melt-quenched amorphous Si21.7Y13.9O64.3 by r²SCAN (remark: a learned potential made the glass) → per-atom formation energy -3.246 eV atom⁻¹